Calculated properties

## PdCu2Se4 (Imma), neutral antisite Se on the Pd sublattice (Se_Pd), 28-atom supercell
HSEsol results
density of states within about 0.4 eV of the Fermi level: 0.471 states/eV per atom

## BaSr2LaIn4 (I4/mmm)
r²SCAN results
density of states within about 0.4 eV of the Fermi level: 0.574 states/eV per atom
energy of mixing from Sr3LaIn4 and Ba3LaIn4 in the P4/mmm structure: 3.389 meV/atom

## TiMoCN (P-3m1)
DFT-LDA results
density of states within about 0.4 eV of the Fermi level: 0.511 states/eV per atom

## MgPt2Al (I4/mmm), neutral vacancy on the Al sublattice (V_Al), 32-atom supercell
LAK results
density of states within about 0.4 eV of the Fermi level: 0.206 states/eV per atom

## Hf4AuZn3 (Pmm2)
GGA-PBEsol results
density of states within about 0.4 eV of the Fermi level: 0.880 states/eV per atom

## LuIr3B2 (P6/mmm), Sc incorporated on the Lu sublattice (Sc_Lu), sublattice concentration 1/6
r2SCAN-L results
density of states within about 0.4 eV of the Fermi level: 0.335 states/eV per atom

## Sc2Zn3In3 (Pmmm)
HISS results
density of states within about 0.4 eV of the Fermi level: 0.364 states/eV per atom

## Sr2Au4AgZn3 (C222), Ni substituting for Zn (5-fold site), 1 in 9
HSE12s results
density of states within about 0.4 eV of the Fermi level: 0.347 states/eV per atom

## SnSi7 (P21/m)
GGA-PBEsol results
density of states within about 0.4 eV of the Fermi level: 0.164 states/eV per atom

## Ru4Cu3O12 (Im-3)
HISS+SOC results
density of states within about 0.4 eV of the Fermi level: 0.216 states/eV per atom

## BaIrIn2 (R3m), Sn substituting for In (site 2 of 2), 1 in 16
r²SCAN results
density of states within about 0.4 eV of the Fermi level: 0.515 states/eV per atom

## RhAu2Bi4 (C2/m), neutral vacancy on the Rh sublattice (V_Rh), 28-atom supercell
BLYP results
density of states within about 0.4 eV of the Fermi level: 0.482 states/eV per atom

## HfTi3Al2 (P-3m1)
GGA-PBEsol results
density of states within about 0.4 eV of the Fermi level: 0.992 states/eV per atom
shear modulus (Hill average): 70.01 GPa
Young's modulus (Hill average): 175.9 GPa
elastic constant C11: 221.4 GPa
elastic constant C12: 98.26 GPa
elastic constant C13: 57.61 GPa

## Sc2MnNi2 (C2/m), Pt incorporated on the Ni sublattice (Pt_Ni), sublattice concentration 1/12
GGA-PBEsol results
density of states within about 0.4 eV of the Fermi level: 0.944 states/eV per atom
spin polarisation near the Fermi level: 0.04 %
net spin moment of the cell: 0.132 μB
largest spin moment on one atom: 2.999 μB

## VNi14Ge (P4/mmm), neutral vacancy on the Ni sublattice (v_Ni) (site 1 of 5), 32-atom supercell
r²SCAN results
remark: doubtful
density of states within about 0.4 eV of the Fermi level: 0.940 states/eV per atom
spin polarisation near the Fermi level: -60.02 %
net spin moment of the cell: 11.56 μB
largest spin moment on one atom: 0.944 μB

## CoNi2Ga3 (P4/mmm), Fe incorporated on the Co sublattice (Fe_Co), sublattice concentration 1/4
r²SCAN results
density of states within about 0.4 eV of the Fermi level: 0.467 states/eV per atom

## MoIr2Rh (Cmcm), Ni incorporated on the Rh sublattice (Ni_Rh), sublattice concentration 1/8
r²SCAN results
density of states within about 0.4 eV of the Fermi level: 0.705 states/eV per atom

## RuB (P-6m2), Ag incorporated on the Ru sublattice (Ag_Ru), sublattice concentration 1/18
HSE results
density of states within about 0.4 eV of the Fermi level: 0.247 states/eV per atom

## Mg5Si3 (Fmmm), Al incorporated on the Si sublattice (Al_Si) (5-fold site), sublattice concentration 1/12
DFT-LDA results
density of states within about 0.4 eV of the Fermi level: 0.364 states/eV per atom

## CaMgPd2Ga2 (P-3m1), Au incorporated on the Pd sublattice (Au_Pd), sublattice concentration 1/12
r²SCAN results
density of states within about 0.4 eV of the Fermi level: 0.396 states/eV per atom

## HfTa2Cr8Al (P3m1), Nb incorporated on the Ta sublattice (Nb_Ta) (next to 12 Cr, 3 Hf and 1 Ta), sublattice concentration 1/6
r2SCAN+SOC results
density of states within about 0.4 eV of the Fermi level: 0.722 states/eV per atom

## SrAg3Ga2 (P6/mmm), neutral vacancy on the Sr sublattice (V_Sr), 36-atom supercell
GGA-PBEsol results
density of states within about 0.4 eV of the Fermi level: 0.424 states/eV per atom

## Sc2AgGa (Fm-3m)
HSE results
density of states within about 0.4 eV of the Fermi level: 0.476 states/eV per atom

## MnGa12 (Im-3)
HSE results
density of states within about 0.4 eV of the Fermi level: 0.330 states/eV per atom
spin polarisation near the Fermi level: -7.00 %
largest spin moment on one atom: 3.664 μB